DFT results

r2SCAN run on orthorhombic BaGaIn4 (Cmcm) finished: Vzz(Ba) = -1.57 ×10²¹ V/m², electric field gradient asymmetry η at the barium nucleus = 0.63, modulus of the barium nuclear quadrupole coupling e²Qq/h = 8.96 MHz, highest ν_NQR(Ba) = 4.77 MHz, Vzz(Ga) = 2.13 ×10²¹ V/m², electric field gradient asymmetry η at the gallium nucleus = 0.70
r2SCAN run on tetragonal Al2BFe2La (P4/mmm) finished: Vzz(Al) = -0.20 ×10²¹ V/m², electric field gradient asymmetry η at the aluminum nucleus = 0.43, modulus of the aluminum nuclear quadrupole coupling e²Qq/h = 0.699 MHz, highest ν_NQR(Al) = 0.203 MHz, Vzz(B) = 1.37 ×10²¹ V/m², electric field gradient asymmetry η at the boron nucleus = 0.05
r2SCAN run on trigonal Be2O6PaRb3 (P-3m1) finished: Vzz(O) = -2.30 ×10²¹ V/m², electric field gradient asymmetry η at the oxygen nucleus = 0.37, modulus of the oxygen nuclear quadrupole coupling e²Qq/h = 1.42 MHz, highest ν_NQR(O) = 0.416 MHz
r²SCAN+rVV10 run on La5PTe5 (C2/m) finished: Vzz(P) = 1.99 ×10²¹ V/m², electric field gradient asymmetry η at the phosphorus nucleus = 0.07
r2SCAN run on tetragonal Al2Co2IrMn2Rh (P-4m2) finished: Vzz(Al) = 0.23 ×10²¹ V/m², electric field gradient asymmetry η at the aluminum nucleus = 0.98, modulus of the aluminum nuclear quadrupole coupling e²Qq/h = 0.823 MHz, highest ν_NQR(Al) = 0.218 MHz
r²SCAN+rVV10 run on IrTe6Br3 (R-3c) finished: Vzz(Te) = 55.0 ×10²¹ V/m², electric field gradient asymmetry η at the tellurium nucleus = 0.59, Vzz(Br) = -21.3 ×10²¹ V/m², electric field gradient asymmetry η at the bromine nucleus = 0.22, modulus of the bromine nuclear quadrupole coupling e²Qq/h = 159 MHz, highest ν_NQR(Br) = 80.1 MHz
r2SCAN run on tetragonal Hf2InRh2 (P4/mbm) finished: Vzz(Hf) = 22.1 ×10²¹ V/m², electric field gradient asymmetry η at the hafnium nucleus = 0.36, modulus of the hafnium nuclear quadrupole coupling e²Qq/h = 1801 MHz, highest ν_NQR(Hf) = 381 MHz, Vzz(Rh) = 7.49 ×10²¹ V/m², electric field gradient asymmetry η at the rhodium nucleus = 0.68
r2SCAN run on Hf3Nb2In3 (Immm) finished: Vzz(Nb) = -2.44 ×10²¹ V/m², electric field gradient asymmetry η at the niobium nucleus = 0.87, modulus of the niobium nuclear quadrupole coupling e²Qq/h = 18.9 MHz, highest ν_NQR(Nb) = 2.94 MHz
r2SCAN run on tetragonal CIrPdY2 (P4/mmm) finished: Vzz(C) = -3.65 ×10²¹ V/m², electric field gradient asymmetry η at the carbon nucleus = 0.00
r²SCAN+rVV10 run on orthorhombic C4H14F5InN2 (Ibam) finished: Vzz(N) = 2.60 ×10²¹ V/m², electric field gradient asymmetry η at the nitrogen nucleus = 0.67, modulus of the nitrogen nuclear quadrupole coupling e²Qq/h = 1.28 MHz, highest ν_NQR(N) = 1.18 MHz, Vzz(In) = 8.83 ×10²¹ V/m², electric field gradient asymmetry η at the indium nucleus = 0.03
r2SCAN run on SrAg4Bi (F-43m) finished: Vzz(Sr) = 0.00 ×10²¹ V/m², Vzz(Ag) = -10.8 ×10²¹ V/m², electric field gradient asymmetry η at the silver nucleus = 0.00, Vzz(Bi) = 0.00 ×10²¹ V/m²
r²SCAN+rVV10 run on rhombohedral As3Cd4K (R-3m) finished: Vzz(K) = -0.77 ×10²¹ V/m², electric field gradient asymmetry η at the potassium nucleus = 0.00, modulus of the potassium nuclear quadrupole coupling e²Qq/h = 1.12 MHz, highest ν_NQR(K) = 0.562 MHz
r2SCAN run on hexagonal C2GeSnZr4 (P-6m2) finished: Vzz(Sn) = -32.0 ×10²¹ V/m², electric field gradient asymmetry η at the tin nucleus = 0.00, Vzz(Ge) = -21.0 ×10²¹ V/m², electric field gradient asymmetry η at the germanium nucleus = 0.00, modulus of the germanium nuclear quadrupole coupling e²Qq/h = 99.6 MHz, highest ν_NQR(Ge) = 16.6 MHz
r2SCAN run on orthorhombic NbSiW (Pnma) finished: Vzz(Nb) = 2.84 ×10²¹ V/m², electric field gradient asymmetry η at the niobium nucleus = 0.40, modulus of the niobium nuclear quadrupole coupling e²Qq/h = 22.0 MHz, highest ν_NQR(Nb) = 3.61 MHz, Vzz(W) = -15.9 ×10²¹ V/m², electric field gradient asymmetry η at the tungsten nucleus = 0.34
r2SCAN run on monoclinic Bi7O21TaTi4 (C2) finished: Vzz(Ta) = 9.35 ×10²¹ V/m², electric field gradient asymmetry η at the tantalum nucleus = 0.31, modulus of the tantalum nuclear quadrupole coupling e²Qq/h = 717 MHz, highest ν_NQR(Ta) = 152 MHz
r2SCAN run on orthorhombic MgMn2S4 (Imma) finished: Vzz(Mg) = -0.32 ×10²¹ V/m², electric field gradient asymmetry η at the magnesium nucleus = 0.31, modulus of the magnesium nuclear quadrupole coupling e²Qq/h = 1.56 MHz, highest ν_NQR(Mg) = 0.458 MHz
r2SCAN run on orthorhombic In4Rh2Y5 (Pbam) finished: Vzz(Rh) = 12.4 ×10²¹ V/m², electric field gradient asymmetry η at the rhodium nucleus = 0.82
r2SCAN run on monoclinic Ag2Mg2Zn (C2/m) finished: Vzz(Zn) = 1.79 ×10²¹ V/m², electric field gradient asymmetry η at the zinc nucleus = 0.17, modulus of the zinc nuclear quadrupole coupling e²Qq/h = 5.28 MHz, highest ν_NQR(Zn) = 1.58 MHz
r2SCAN run on Mg2Al4Si5O18 (Cccm) finished: Vzz(Mg) = 1.07 ×10²¹ V/m², electric field gradient asymmetry η at the magnesium nucleus = 0.36, modulus of the magnesium nuclear quadrupole coupling e²Qq/h = 5.14 MHz, highest ν_NQR(Mg) = 1.50 MHz
r²SCAN+U run on rhombohedral CrF6W (R-3) finished: Vzz(Cr) = -0.37 ×10²¹ V/m², electric field gradient asymmetry η at the chromium nucleus = 0.00, modulus of the chromium nuclear quadrupole coupling e²Qq/h = 1.36 MHz, highest ν_NQR(Cr) = 0.680 MHz, Vzz(W) = -2.22 ×10²¹ V/m², electric field gradient asymmetry η at the tungsten nucleus = 0.00
r2SCAN run on ZrNi4Sn (F-43m) finished: Vzz(Zr) = 0.00 ×10²¹ V/m², Vzz(Ni) = -6.11 ×10²¹ V/m², electric field gradient asymmetry η at the nickel nucleus = 0.00, modulus of the nickel nuclear quadrupole coupling e²Qq/h = 23.9 MHz, highest ν_NQR(Ni) = 12.0 MHz, Vzz(Sn) = 0.00 ×10²¹ V/m²
r2SCAN run on orthorhombic IrNiPt2 (Cmmm) finished: Vzz(Ni) = -5.94 ×10²¹ V/m², electric field gradient asymmetry η at the nickel nucleus = 0.49, modulus of the nickel nuclear quadrupole coupling e²Qq/h = 23.3 MHz, highest ν_NQR(Ni) = 12.1 MHz
r2SCAN run on monoclinic CoGaSc (C2/m) finished: Vzz(Sc) = 1.86 ×10²¹ V/m², electric field gradient asymmetry η at the scandium nucleus = 0.96, modulus of the scandium nuclear quadrupole coupling e²Qq/h = 9.89 MHz, highest ν_NQR(Sc) = 1.91 MHz, Vzz(Co) = 5.03 ×10²¹ V/m², electric field gradient asymmetry η at the cobalt nucleus = 0.63
r2SCAN run on rhombohedral O8Se2SrTl2 (R-3m) finished: Vzz(Tl) = -2.60 ×10²¹ V/m², electric field gradient asymmetry η at the thallium nucleus = 0.00, Vzz(Sr) = -8.59 ×10²¹ V/m², electric field gradient asymmetry η at the strontium nucleus = 0.00, modulus of the strontium nuclear quadrupole coupling e²Qq/h = 63.3 MHz, highest ν_NQR(Sr) = 10.6 MHz